Computed values

Formula & Symmetry & Case & Theory & Result \\
\hline
CoNiSi2 & Pmn21 & (100) surface, 4.7 Å film & PBEsol & mean nearest-neighbor separation 2.223 Å; extent of the slab's atomic coordinates along the surface normal 3.037 Å; closest atom–atom distance 2.204 Å \\
rock-salt ScN & Fm-3m & (001) surface, 15.8 Å film & PBE & mean nearest-neighbor separation 2.218 Å; extent of the slab's atomic coordinates along the surface normal 13.42 Å; closest atom–atom distance 2.181 Å \\
Ga$_{2}$AlP$_{2}$As(010) slab & Cm & 7.8 Å film & PBEsol & mean nearest-neighbor separation 2.350 Å; extent of the slab's atomic coordinates along the surface normal 6.480 Å; closest atom–atom distance 2.322 Å \\
W-Mo compound WMo$_{6}$ & C2/m & (001) surface plane, 10.4 Å film & PBE & mean nearest-neighbor separation 2.622 Å; extent of the slab's atomic coordinates along the surface normal 9.298 Å; closest atom–atom distance 2.550 Å \\
AuS (gold sulfide) & - & (10$\bar{1}$0)-oriented film, about 10 Å thick, with O for the outermost S & PBEsol & mean nearest-neighbor separation 2.254 Å; vertical distance between the top and bottom atoms 7.406 Å; d$_{NN}$ between a substituted site and the rest of the film 1.997 Å \\
2H-GaSb(10$\bar{1}$0) slab & - & 7.6 Å film & PBE & mean nearest-neighbor separation 2.652 Å; extent of the slab's atomic coordinates along the surface normal 5.679 Å; closest atom–atom distance 2.618 Å \\
SnMoO5 & P21/m & sheet, 1 layer & rev-vdW-DF2 & mean nearest-neighbor separation 1.876 Å; vertical distance between the top and bottom atoms 7.567 Å; unit-cell parameter a 3.888 Å; lattice constant b 6.466 Å \\
Cu$_{2}$CdTiS$_{4}$ (copper cadmium titanium sulfide) & I$\bar{4}$2m & (100) surface plane, 10.9 Å film & PBEsol & mean nearest-neighbor separation 2.251 Å; extent of the slab's atomic coordinates along the surface normal 11.04 Å; closest atom–atom distance 2.145 Å \\
NbTiO4 & I-4m2 & (100) surface, 7.9 Å film & PBE & mean nearest-neighbor separation 1.886 Å; extent of the slab's atomic coordinates along the surface normal 6.252 Å; closest atom–atom distance 1.807 Å \\
AgCuSn & I4/mmm & (001) surface, 18.9 Å film & r2SCAN & mean nearest-neighbor separation 2.712 Å; extent of the slab's atomic coordinates along the surface normal 16.36 Å; closest atom–atom distance 2.675 Å \\
Cu & - & (111)-oriented film, about 8 Å thick, with Pd for the outermost Cu & PBE & mean nearest-neighbor separation 2.562 Å; vertical distance between the top and bottom atoms 6.503 Å; d$_{NN}$ between a substituted site and the rest of the film 2.661 Å \\
Ni2Ge & P63/mmc & (11-20) surface, 4.0 Å film & PBEsol & mean nearest-neighbor separation 2.417 Å; extent of the slab's atomic coordinates along the surface normal 2.229 Å; closest atom–atom distance 2.390 Å \\
theta-Al$_{2}$O$_{3}$(100) slab & - & 17.3 Å film & PBEsol & mean nearest-neighbor separation 1.798 Å; extent of the slab's atomic coordinates along the surface normal 15.41 Å; closest atom–atom distance 1.759 Å \\
RbAuS (rubidium gold sulfide) & - & (100)-oriented film, about 10 Å thick, with Hg for the outermost Au & PBEsol & mean nearest-neighbor separation 2.793 Å; d$_{NN}$ between a substituted site and the rest of the film 2.666 Å \\
Li2NbBiO6 & R-3 & (11-20) surface, 7.8 Å film & PBEsol & mean nearest-neighbor separation 1.938 Å; extent of the slab's atomic coordinates along the surface normal 7.126 Å; closest atom–atom distance 1.769 Å \\
WMoS$_{2}$Se$_{2}$ & Pm & isolated sheet, 2 layers & PBE+D3(BJ) & mean nearest-neighbor separation 2.444 Å; vertical distance between the top and bottom atoms 9.541 Å; average spacing between neighboring layers 6.189 Å \\
La-Al-Pb compound LaAl$_{2}$Pb$_{2}$ & P$\bar{3}$m1 & (10$\bar{1}$1) surface plane, 3.6 Å film & PBE & mean nearest-neighbor separation 2.955 Å; extent of the slab's atomic coordinates along the surface normal 1.877 Å; closest atom–atom distance 2.891 Å \\
Y3AlN4 & R-3m & (11-20) surface, 5.0 Å film & PBEsol & mean nearest-neighbor separation 2.154 Å; extent of the slab's atomic coordinates along the surface normal 3.394 Å; closest atom–atom distance 1.887 Å \\
TiNbCN & R3m & (11-20) surface, 9.2 Å film & PBEsol & mean nearest-neighbor separation 2.074 Å; extent of the slab's atomic coordinates along the surface normal 7.711 Å; closest atom–atom distance 1.967 Å \\
Au-Ga compound AuGa & Pnma & (010) surface plane, 5.6 Å film & PBE & mean nearest-neighbor separation 2.604 Å; extent of the slab's atomic coordinates along the surface normal 3.632 Å; closest atom–atom distance 2.602 Å \\
NbWS$_{4}$ (niobium tungsten sulfide) & Pm & isolated sheet, 2 layers & PBE+D3(BJ) & mean nearest-neighbor separation 2.427 Å; vertical distance between the top and bottom atoms 9.111 Å; average spacing between neighboring layers 5.936 Å \\
rh-In$_{2}$O$_{3}$(0001) slab & - & 4.9 Å film & PBEsol & mean nearest-neighbor separation 2.028 Å; extent of the slab's atomic coordinates along the surface normal 3.115 Å; closest atom–atom distance 1.995 Å \\
ordered PbS$_{0.5}$Se$_{0.5}$(11$\bar{2}$0) slab & R$\bar{3}$m & 8.5 Å film & PBEsol & mean nearest-neighbor separation 2.758 Å; extent of the slab's atomic coordinates along the surface normal 6.298 Å; closest atom–atom distance 2.723 Å \\
B1 SrS(001) slab & - & 12.0 Å film & PBEsol & mean nearest-neighbor separation 2.953 Å; extent of the slab's atomic coordinates along the surface normal 8.966 Å; closest atom–atom distance 2.929 Å \\